Computed values

| Formula | Symmetry | System | Functional | Remark | Result |
|---|---|---|---|---|---|
| alpha-quartz silicon(IV) oxide | P3221 | missing O atom (v_O), total magnetization (μB): 1 for q = +1, 0 for q = 0, metastable minimum for q = 0 | HISS | one charge is never the lowest (negative U); this method missed its lab check | (+/0) charge transition level above the VBM 5.82 eV; (+/0) charge transition level below the CBM 3.15 eV |
| substitutional defect C_S in an unsupported 1T-HfS2 sheet one monolayer thick | - | - | HSE06 | the same atoms are lower as another defect; such values missed their lab check | (+/0) charge transition level above the VBM 0.84 eV; (+/0) charge transition level below the CBM 1.34 eV; vacuum-aligned ε(+1/0) -6.22 eV; (0/2-) charge transition level above the VBM 1.35 eV; (0/2-) charge transition level below the CBM 0.84 eV; vacuum-aligned ε(0/-2) -5.71 eV |
| hexagonal lanthanum sesquioxide | P-3m1 | Mo interstitial (Mo_i) | HSE06 | a lower state may be missing; less sure for a partly filled d or f shell; r2SCAN misplaces the host's 4f levels; a charge may not be stable; the host's gap may be too narrow; this method missed its lab check | (3+/2+) charge transition level above the VBM 2.99 eV; (3+/2+) charge transition level below the CBM 2.29 eV; (2+/+) charge transition level above the VBM 3.09 eV; (2+/+) charge transition level below the CBM 2.18 eV |
| monoclinic hafnium(IV) oxide | P21/c | missing Hf atom (v_Hf), total magnetization (μB): 0 for q = -2, 1 for q = -3, metastable minimum for q = -3 | r²SCAN | one charge is never the lowest (negative U); this method missed its lab check | (2-/3-) charge transition level above the VBM 1.36 eV; (2-/3-) charge transition level below the CBM 3.22 eV |